First-principles data

Compound  Space group  Method  Result
Li7VO4F4  F-43m  DFT (r2SCAN)  calculated density 2.43 g/cm³; cohesive energy (E_coh) 4.74 eV atom⁻¹
V2BeB6  P6/mmm  DFT (PBE)  ΔEf -0.41 eV atom⁻¹